DFT results

Q: What does HSE06-D3(BJ)//r2SCAN+rVV10 give for the reaction O-AlMe2* + NH3 → O-AlMe(NH2)* + CH4 (co-reactant's ligand exchange; following O-H* + AlMe3 → O-AlMe2* + CH4; the grafted Al is bonded to one O and one OH of the surface) on hydroxylated α-cristobalite SiO2(101) with 4.9 single silanols per nm² (1.63 nm² simulation cell) (remark: r2SCAN+rVV10 missed its lab check on barriers)?
A: The activation barrier relative to the adsorbed state is 0.94 eV, the E_TS relative to separated reactants is -0.10 eV and the E_b,rev referenced to the adsorbed products is 0.49 eV.

Q: What does HSE06-D3(BJ)//r2SCAN+rVV10 give for the etch step (*Si)3SiH + HF(g) + HF(g) → (*Si)3SiF + HF(g) + H2(g) (HF replacing H, with a second HF as the proton's relay) on Si(111) covered by 1 ML H (one per top Si atom) (in-plane supercell area: 1.15 nm2) (remark: r2SCAN+rVV10 missed its lab check on barriers)?
A: The activation barrier relative to the adsorbed state is 1.48 eV, the transition state energy with respect to the separated reactants is 1.03 eV and the reverse barrier height referenced to the adsorbed products is 2.19 eV.